Computed values

BiCuSe2 (space group P3m1, trigonal) was studied in the RPA on formation and cohesion (on r2SCAN's orbitals), where its formation energy by the RPA equals -0.32 eV per atom and its cohesive energy by the RPA equals 2.95 eV per atom. When BiCuSe2 (phase not stated) is measured, the formation enthalpy is -105.9 kJ/mol (298 K, EMF). Within the RPA on formation and cohesion (on r2SCAN's orbitals), IrIn2 (space group Fm-3m, cubic) (remark: from fcc In) is found to have a formation energy by the RPA of -0.22 eV per atom.